First-principles data

According to CHGNet 0.3.0 (machine-learned potential), LiMg6GaO8 in P4/mmm (+2% [110] uniaxial strain, lateral dimensions fixed) has an energy relative to the unstrained structure of 2.673 meV atom⁻¹ and a uniaxial tensile stress (negative in compression) of 4.508 GPa.

According to PET-OMat-S (machine-learned potential), ordered Mg0.25Cd0.75Te in Cm ((010) biaxial strain, ε = +1.2%) has a cell volume per atom of 36.3 A^3/atom.

According to rev-vdW-DF2, Sn2AsF in Pmn2_1 has a calculated minimum direct band gap of 0.721 eV.

According to PBE, ordered Sn0.25Si0.75 in P-4m2 ((001) biaxial strain, ε = -3%) has a minimum optical phonon frequency ω_min at the Γ point (imaginary modes negative) of 91.27 cm^-1.

According to SCAN, ZrMoO5 in I4mm (remark: doubtful: it includes the strain energy of another functional's geometry) has an E_form of -2.64 eV atom⁻¹.

At the LDA level, CdIn4As4S in R3m (+1% biaxial strain in the (10-10) plane) shows an energy relative to the unstrained structure of 1.663 meV atom⁻¹ and a direction-averaged in-plane stress σ_ip (positive for tension) of 1.005 GPa.

At the r²SCAN level, zinc-blende CdS in F-43m shows a bulk elastic modulus of 61 GPa. Experiment gives CdS (P63mc) a bulk modulus of 61.5 GPa.

According to GFN1-xTB (tight binding), Ga4P3Sb in Amm2 has a cell volume per atom of 23.9 A^3/atom.

At the mBJ level, CdMnS2 in Cm (-2.4% [010] uniaxial strain) shows a largest atomic spin magnetic moment of 4.348 Bohr magnetons.

At the r²SCAN level, TaNiSi in F-43m (on the lattice of VNiSi) shows an average DOS within approximately ±0.2 eV of the Fermi level of 0.620 states/eV per atom, a mean magnitude of the group velocity on the Fermi surface of 4.394 10⁵ m/s and a largest atomic spin magnetic moment of 0.000 Bohr magnetons.

According to PBE, ordered Zr0.5Ti0.5N in P-3m1 has an average DOS within approximately ±0.2 eV of the Fermi level of 0.434 states/eV per atom.

According to PET-OMAD-S+D3(BJ) (machine-learned potential), ordered W0.5Mo0.5STe in P-6m2 (+1% [0001] uniaxial strain) (remark: without LO-TO splitting) has a maximum zone-center phonon frequency (no LO-TO splitting) of 426 cm^-1.